Calculated properties

r²SCAN predicts that cubic Li<sub>4</sub>Au<sub>3</sub>F<sub>12</sub> in Im-3, #204 has a V/N of 12.0 Å³ per atom.

r²SCAN+rVV10 gives Ta3TeI4Br3 in P3m1 a V/N of 30.1 Å³ per atom.

r²SCAN predicts that tetragonal Mo<sub>5</sub>P<sub>4</sub> in I4/m, #87 has a V/N of 15.6 Å³ per atom.

r²SCAN predicts that trigonal Sr<sub>4</sub>Ga<sub>3</sub> in P-3, #147 has a V/N of 34.0 Å³ per atom.

r²SCAN gives monoclinic K<sub>3</sub>Mg<sub>2</sub>SbO<sub>6</sub> in C2/m, #12 a V/N of 13.0 Å³ per atom.

r²SCAN gives tetragonal La<sub>5</sub>Cu<sub>2</sub>Au<sub>3</sub>Al<sub>15</sub> in I4mm, #107 a V/N of 20.4 Å³ per atom.

r²SCAN predicts that trigonal ZrTiCr<sub>4</sub> in P-3m1, #164 has a V/N of 14.4 Å³ per atom.

r²SCAN gives Ta2Rh5Ge in Pbam a V/N of 14.6 Å³ per atom.